According to r²SCAN+rVV10, the etch step (*NH)2(*O)Si(OH) + HCl(g) → (*NH)2(*O)SiCl + H2O(g) (HCl replacing OH) on Si2N2O (amorphous, surface groups per nm²: 1.7 NH2, 3.4 OH, 3.4 NH) (site: Si, initial bonds: O 1.62 Å, O 1.66 Å, N 1.70 Å, N 1.73 Å, bond broken: 1.62 Å, cell area: 1.18 nm²) (remark: one patch of a glass that a learned potential made; one site of one small amorphous model; the surface is metastable, as it has a lower form) has a theoretical gap of the thin slab with its surface states (before the step) of 4.44 eV and a theoretical gap of the thin slab with its surface states (at the transition state) of 4.14 eV.
According to r²SCAN-D4//ωB97X-D3(BJ), the gas-phase dissociation Zr(iPr)(OMe)3 → Zr(OMe)3 + iPr (remark: not checked against measurements) has a bond dissociation energy at 0 K of 2.40 eV.
At the transition-state theory with Eckart tunneling on CCSD(T)//ωB97X-D3(BJ) level, the abstraction WF6(g) + H(g) → WF5(g) + HF(g) (remark: not checked against measurements; strong spin-orbit coupling is left out; its basis overbinds saddles with such heavy atoms, so the barrier is probably too low) shows a log10 of the rate constant in cm³ molecule⁻¹ s⁻¹ (100 °C, high-pressure limit) of -19.8, a log10 of the rate constant in cm³ molecule⁻¹ s⁻¹ (200 °C, high-pressure limit) of -18.1, a log10 of the rate constant in cm³ molecule⁻¹ s⁻¹ (300 °C, high-pressure limit) of -16.8 and a log10 of the rate constant in cm³ molecule⁻¹ s⁻¹ (400 °C, high-pressure limit) of -15.7.
At the ωB97X-D3(BJ) level, the product complex of the gas-phase reaction Si(CH3)3(NHSi(CH3)3) + Si(OH)2(OSiH3)2 → Si(CH3)3(OSi(OH)(OSiH3)2) + Si(CH3)3(NH2) (singlet; second reactant: a molecular model of a geminal silanol; surface modeled: silica) shows an entropy at 298 K and 1 bar relative to the separated reactants of -195.9 J/(mol K) and a total Hirshfeld charge on the first reactant's atoms of 0.21 e.
At the r²SCAN+rVV10 level, TiN(111) with 1 ML O on the next N sites, H on 1/3 of the O, and adsorbed GeH4 (non-dissociative adsorption, θ = 1.08 nm⁻²) (remark: an idealized termination) shows a net Bader charge on the adsorbate of 0.02 e and a work function change on adsorption of 0.12 eV.
At the r²SCAN with semicore states level, a Zn atom (bonded to 5 O at 1.94 to 2.30 Å) in amorphous phase of In-Ga-Zn-O with 10:1:1 cation stoichiometry (defect-free, melt-quenched sample 3) (remark: such values missed their lab check; a learned potential made the glass) shows a quadrupole coupling C_Q of ⁶⁷Zn of 17.2 MHz.
At the rev-vdW-DF2 level, substitutional Cl at the Ti site 0.2 Å below the Si/Ti-terminated Ti5Si3(0001) surface (optimized geometry has Cl off its nominal site) shows a height of Cl above the clean surface's top atoms of 1.46 Å, a displacement of Cl from the lattice site of 2.26 Å, a distance from Cl to the nearest Ti of 2.43 Å, a Bader charge of Cl of -0.66 e and a largest displacement of a host atom of 0.39 Å.
According to r²SCAN, an O atom (bonded to 1 In and 2 Zn; 3.57 Å from the defect) at an O vacancy holding one H (charge -1; as H on metal; the missing O was bonded to 1 In, 1 Ga and 1 Zn; nearest metals In at 2.0 Å, Zn at 2.0 Å, Ga at 2.0 Å, Ga at 3.0 Å and Zn at 3.7 Å) in a-InGaZnO4 (low density, 4.75 g/cc) (remark: not checked against measurements; a learned potential made the glass; it may ionize in a larger cell; metals trap two of the electrons, and in HSE06 such forms are almost never as stable as charge +1; without the cell's charged background, about 0.2 eV higher per unit of positive charge; with the core hole its sign may differ) has an initial-state O 1s binding-energy shift (relative to its element's mean in the defect-free film) of -0.79 eV and an initial-state O 1s binding-energy shift (relative to the same atom without the defect) of -0.16 eV.